Calculations on orthorhombic TaMoRuCo4Rh (Amm2) (uniaxial [100] strain of -1.5%) with DFT-r2SCAN yield a lattice constant a of 4.115 Å, a lattice constant b of 5.275 Å, a lattice constant c of 9.070 Å, a density of 12.09 g/cm³, a mean distance to the nearest neighbour of 2.517 Å and a shortest distance from Mo to its first shell of neighbours of 2.537 Å.